Calculated properties

Within r2SCAN meta-GGA, LiNa7Ge2O8 (space group P1, #1) is found to have a density of 3.17 g/cm³, an energy above competing phases of 5 meV/atom and a cohesive energy of 4.10 eV/atom.
Within r2SCAN+U, CrBe4O5 (space group P4_2/mmc, #131) is found to have a density of 3.63 g/cm³ and an energy above competing phases of 50 meV/atom.
FeYC2 (space group Amm2, #38) was studied in r2SCAN meta-GGA, where its density equals 5.63 g/cm³, its energy above competing phases equals 28 meV/atom, its cohesive energy equals 6.29 eV/atom and its states at Fermi level equals 0.04 per eV per atom.
In the lab, NaYF4 (β, fluorite structure, Fm-3m) shows a density of 3.87 g/cm³ (298 K). Within DFT (PBE), NaYF4 (space group P3) is found to have a density of 4.14 g/cm³, an energy above competing phases of -33 meV/atom and a cohesive energy of 5.33 eV/atom.
Within r2SCAN meta-GGA, GaZn3Cs2P4 (space group C222, #21) is found to have a density of 4.51 g/cm³, an energy above competing phases of 37 meV/atom, a cohesive energy of 2.68 eV/atom and a states at Fermi level of 0.28 per eV per atom.
Experimentally, IrSbS (P213) has a density of 10.45 g/cm³ (pyrite type, 298 K, ordered, X-ray density). Within r2SCAN meta-GGA, ullmannite-type IrSbS is found to have a density of 10.26 g/cm³, an energy above competing phases of -110 meV/atom and a cohesive energy of 4.80 eV/atom.
RbScBr3 (space group P63/mmc) was studied in r2SCAN+rVV10, where its density equals 4.03 g/cm³, its energy above competing phases equals 10 meV/atom, its cohesive energy equals 3.78 eV/atom and its states at Fermi level equals 0.39 per eV per atom.
In the lab, PdCl2 (phase not stated) shows a density of 4 g/cm³ (291 K). Within optB86b-vdW, PdCl2 (space group C2/m, #12) is found to have a density of 4.27 g/cm³ and an energy above competing phases of 41 meV/atom.
Within vdW-DF-cx, La2GeBr2 (space group R-3m, #166) is found to have a density of 5.13 g/cm³.
FeCuLaSrO5 (space group P4mm, #99) was studied in r2SCAN+U, where its density equals 5.98 g/cm³ and its energy above competing phases equals 39 meV/atom.
GaInRb2F6 (space group Fm-3m, #225) was studied in r2SCAN meta-GGA, where its density equals 4.36 g/cm³, its energy above competing phases equals 59 meV/atom and its cohesive energy equals 3.97 eV/atom.
Si4B28O29S14 (space group P3, #143) was studied in r2SCAN+rVV10, where its density equals 2.36 g/cm³ and its cohesive energy equals 6.11 eV/atom.
When KAgF4 (I4/mcm) is measured, the density is 3.81 g/cm³ (KBrF4 type, powder, X-ray density). Within r2SCAN meta-GGA, KAgF4 (space group I4/mcm) is found to have a density of 3.75 g/cm³, an energy above competing phases of -75 meV/atom and a cohesive energy of 3.13 eV/atom.
HfMnO3 (space group Pnma, #62) was studied in r2SCAN+U, where its density equals 7.95 g/cm³ and its energy above competing phases equals 40 meV/atom.
Within r2SCAN+rVV10, ThOsI (space group P4/nmm) is found to have a density of 10.42 g/cm³, a cohesive energy of 6.05 eV/atom and a states at Fermi level of 0.521 per eV per atom.
Pt2CaGe2 (space group P4/nmm, #129) was studied in r2SCAN meta-GGA, where its density equals 10.13 g/cm³, its cohesive energy equals 5.04 eV/atom and its states at Fermi level equals 0.47 per eV per atom.